Calculated properties

When Hf<sub>3</sub>S<sub>5</sub>Te (P31m) is calculated with rVV10, the formation energy is -1.53 eV/atom. We ran SCAN+rVV10 on Rb<sub>2</sub>TeCl<sub>2</sub>Br<sub>4</sub> (1 0 1) (I4/m) (12.2 Å film) (remark: doubtful: it includes the strain energy of another functional's geometry) and found that its surface energy is 0.12 J/m2. When a neutral As antisite on the Ti site (As<sub>Ti</sub>) in Ti<sub>4</sub>As<sub>3</sub> (I-43d) (28-atom cell) is calculated with HSE06 hybrid DFT, the near-Fermi-level density of states (DOS, window half-width ≈ 0.4 eV) is 0.489 states/eV per atom. When a nanosheet of TaNi<sub>2</sub>Te<sub>2</sub> (Pnma) (1 layer) is calculated with HSE06+D3(BJ) (remark: doubtful: it includes the strain energy of another functional's geometry), the formation energy is -0.29 eV/atom. When AuNiSb (F-43m) is calculated with MACE-MPA-0 (machine-learned potential), the shear modulus (VRH average) is 13.22 GPa, the Young's modulus E in the Hill approximation is 37.97 GPa, the elastic tensor component C<sub>11</sub> is 128.8 GPa, the elastic tensor component C<sub>12</sub> is 82.88 GPa, the elastic tensor component C<sub>44</sub> is 8.98 GPa and the ν<sub>VRH</sub> is 0.436. We ran HSEsol on the (001) surface of Cs2PuO2Cl4 (C2/m) (5.9 Å film) and found that its calculated band-gap energy is 2.90 eV. When a Cd atom occupying a Sn lattice site (Cd<sub>Sn</sub>) (next to 4 In, 6 Mg and 2 Sn) in Mg<sub>3</sub>In<sub>2</sub>Sn<sub>3</sub> (P-1) (1 in 12) is calculated with HSE06 hybrid DFT (remark: doubtful: the cells may differ in a second way, such as a distortion that only some of them made, so their differences needn't come from the stated change), the near-Fermi-level density of states (DOS, window half-width ≈ 0.4 eV) is 0.334 states/eV per atom. We ran HISS on a sheet of CoCl3 (C2/m) (2 layers) and found that its calculated E<sub>g</sub>^dir is 4.107 eV and its direction-averaged hole mass m<sub>h</sub> (harmonic mean) is 1.031 m_0. When a Pd atom occupying a Na lattice site (Pd<sub>Na</sub>) in NaAlPb<sub>2</sub>O<sub>6</sub> (R3) (1 in 4) is calculated with SCAN+rVV10 (remark: doubtful: the moment doesn't fit the electron count, so bands are partly filled on this k-mesh), the net magnetic moment of the simulation cell (spin only) is 1.628 μ_B and the maximum site-projected spin moment is 1.381 μ_B. When a Sb atom occupying a Te lattice site (Sb<sub>Te</sub>) in SnTe<sub>2</sub> (Pa-3) (1 in 16) is calculated with DFT (PBEsol), the substitution energy is 0.04 eV. We ran HSE06 hybrid DFT on Cs<sub>2</sub>BaSn<sub>2</sub>S<sub>4</sub> (0 1 0) (C2/m) (4.1 Å film) and found that its ⟨d<sub>NN</sub>⟩ is 2.671 Å, its distance between the top and bottom atomic planes of the slab is 3.678 Å and its shortest interatomic distance is 2.397 Å. We ran r2SCAN meta-GGA on Ba<sub>5</sub>Al<sub>5</sub>Si (P-6m2) (remark: doubtful) and found that its near-Fermi-level density of states (DOS, window half-width ≈ 0.4 eV) is 0.393 states/eV per atom. When As substituting for S (next to 3 Ca and 3 Sb) in Ca3Sb2S4Te2 (R-3m) (1 in 16) is calculated with r²SCAN+D4, the net magnetic moment of the simulation cell (spin only) is 1 μ_B and the maximum site-projected spin moment is 0.200 μ_B. When NaAlSe2 (I-42d) is calculated with DFT (PBEsol), the θ<sub>D</sub> from elastic constants is 189.1 K. We ran r2SCAN meta-GGA on Ag<sub>4</sub>Al<sub>3</sub> (Fmmm) and found that its average volume per atom is 16.3 Å³/atom. We ran PBEsol+DMFT on TaNb<sub>4</sub>VC<sub>3</sub> (P3m1) and found that its max. long-lived d moment (PM state) is 0.179 μ_B and its largest equal-time local magnetic moment of any d shell is 1.800 μ_B.